{"formula": "ThPd2Si2 (thorium palladium silicide)", "sg": "I4/mmm", "xc": "PBEsol", "enthalpy of formation [eV/atom]": -1.00}
{"formula": "intermetallic LuMgPd2", "sg": "Fm-3m", "xc": "r2SCAN", "enthalpy of formation [eV/atom]": -0.83}
{"formula": "CsSnIF2", "sg": "Cm", "xc": "r2SCAN", "enthalpy of formation [eV/atom]": -2.14}
{"formula": "Lu(BF4)F2", "sg": "Pnma", "xc": "r2SCAN", "enthalpy of formation [eV/atom]": -3.70}
{"formula": "Ga6Ge2SiS3", "sg": "I-42d", "xc": "r2SCAN", "enthalpy of formation [eV/atom]": -0.36}
{"formula": "cubic perovskite CsMgCl3", "sg": "Pm-3m", "xc": "r2SCAN", "enthalpy of formation [eV/atom]": -2.25}
{"formula": "NaLi3Zn2Cl8", "sg": "P21/m", "xc": "r2SCAN+rVV10", "enthalpy of formation [eV/atom]": -1.83}
{"formula": "intermetallic Ti2Ta2Cu3", "sg": "P6/mmm", "xc": "PBE", "enthalpy of formation [eV/atom]": -0.05}
{"formula": "NaYGeSe4", "sg": "P21/m", "xc": "r2SCAN", "enthalpy of formation [eV/atom]": -1.21}
{"formula": "ScAs (scandium arsenide)", "sg": "P6_3/mmc", "expt.": "ScAs (Fm-3m): formation enthalpy = -268 kJ/mol (298 K)", "xc": "r2SCAN", "enthalpy of formation [eV/atom]": -1.55}
{"formula": "intermetallic TiAuAl", "sg": "P6_3/mmc", "xc": "r2SCAN", "enthalpy of formation [eV/atom]": -0.55}
{"formula": "paraguanajuatite (Bi2Se3)", "expt.": "formation enthalpy = -33.5 kcal/mol, or -0.291 eV/atom (298 K, high-temperature calorimetry)", "xc": "r2SCAN+D3", "enthalpy of formation [eV/atom]": -0.44}
{"formula": "PbAsTe", "sg": "P-3m1", "xc": "vdW-DF3-opt2", "enthalpy of formation [eV/atom]": -0.08}
{"formula": "LiSrAs (lithium strontium arsenide)", "sg": "Pnma", "xc": "r2SCAN+rVV10", "enthalpy of formation [eV/atom]": -1.22}
{"formula": "K2NiF4-type Ba2SnO4", "xc": "r2SCAN+rVV10", "enthalpy of formation [eV/atom]": -2.70}
{"formula": "Na2LiPO4", "sg": "I-42m", "xc": "r2SCAN+rVV10", "enthalpy of formation [eV/atom]": -2.39}
{"formula": "Cd5Zr2S4Cl10", "sg": "P2", "xc": "HSE06+D3", "enthalpy of formation [eV/atom]": -1.42}
{"formula": "Li2MoO4 (lithium molybdenum oxide)", "sg": "I-42m", "expt.": "Li2MoO4 (R-3): formation enthalpy = -363.36 kcal/mol (298 K)", "xc": "r2SCAN", "enthalpy of formation [eV/atom]": -2.26}
{"formula": "Ba4Pd3P5 (barium palladium phosphide)", "sg": "R3", "xc": "r2SCAN", "enthalpy of formation [eV/atom]": -1.02}
{"formula": "intermetallic LaCd2", "sg": "Imma", "xc": "r2SCAN", "enthalpy of formation [eV/atom]": -0.41}
{"formula": "Hg3HfCl6 (mercury hafnium chloride)", "sg": "R-3", "xc": "HSE06+D3", "enthalpy of formation [eV/atom]": -1.28}
{"formula": "Be(OH)F", "sg": "Pna2_1", "xc": "r2SCAN+rVV10", "enthalpy of formation [eV/atom]": -2.51}
{"formula": "Na2LiTeF", "sg": "P4/mmm", "xc": "HSE06+D3", "enthalpy of formation [eV/atom]": -1.84}
{"formula": "Sc3Al2C2O2N", "sg": "R-3m", "xc": "r2SCAN", "enthalpy of formation [eV/atom]": -1.96}